First-principles data

La₂SbSe (C2/m) by AM05 => density of states within about 0.4 eV of the Fermi level 0.480 states/eV per atom
Ti₄RuIrSi₄ (C2/m) by AM05 => density of states within about 0.4 eV of the Fermi level 0.726 states/eV per atom
Y₂Fe₄Si₃Ge (Amm2) by r²SCAN => density of states within about 0.4 eV of the Fermi level 0.834 states/eV per atom, shear modulus (Hill average) 88.25 GPa, Young's modulus (Hill average) 220.4 GPa, highest zone-centre vibration of the computed cell 433.5 cm⁻¹, energy of mixing from YFe2Ge2 and YFe2Si2 in the I4/mmm structure 49.30 meV/atom, Poisson's ratio (Hill average) 0.248
HfTi₂N₂ (C2/m) by r²SCAN => density of states within about 0.4 eV of the Fermi level 0.380 states/eV per atom
TaNbCo₄Al₆ (I4/mmm) by AM05 => density of states within about 0.4 eV of the Fermi level 0.525 states/eV per atom
NbAgCoNi₃ (R3m) by LDA => density of states within about 0.4 eV of the Fermi level 0.857 states/eV per atom, energy of mixing from NbAgCo4 and NbAgNi4 in the F-43m structure 4.554 meV/atom
TiMo₂SnS₈ (P2/m) by r2SCAN+D3(BJ) => density of states within about 0.4 eV of the Fermi level 0.391 states/eV per atom, spin polarisation near the Fermi level 44.58 %, highest zone-centre vibration of the computed cell 370.1 cm⁻¹, largest spin moment on one atom 1.220 μB
W5RuN6 (P-6m2) by r²SCAN => density of states within about 0.4 eV of the Fermi level 0.534 states/eV per atom
CsK3Cu3Ag (Pmm2) by HSEsol+SOC => density of states within about 0.4 eV of the Fermi level 0.314 states/eV per atom, energy of mixing from Cs4Cu3Ag and K4Cu3Ag in the Pmm2 structure 6.704 meV/atom
Zr₂Co₃Al (R3̄m) by r2SCAN+rVV10 => density of states within about 0.4 eV of the Fermi level 0.941 states/eV per atom
CaMgInZn3 (I4/mmm) by rMS-RPBEl (remark: doubtful) => density of states within about 0.4 eV of the Fermi level 0.314 states/eV per atom
Zn₄InHg₃Al₄ (I4mm) by optPBE-vdW (remark: doubtful) => density of states within about 0.4 eV of the Fermi level 0.347 states/eV per atom
RuPb₂ (I4/mcm) by r²SCAN => density of states within about 0.4 eV of the Fermi level 0.823 states/eV per atom, highest zone-centre vibration of the computed cell 171.3 cm⁻¹
cubic perovskite SrNbO₃ (Pm3̄m) by LDA => density of states within about 0.4 eV of the Fermi level 0.236 states/eV per atom
CuAsTe (Pnma) by r²SCAN => density of states within about 0.4 eV of the Fermi level 0.187 states/eV per atom
TiSi₄TaC₆ (P3m1), -1.2% biaxial strain in the (10-10) plane by r²SCAN (remark: doubtful: the average over energy may be far from the value at the Fermi level itself, and can even change the other way) => density of states within about 0.4 eV of the Fermi level 0.160 states/eV per atom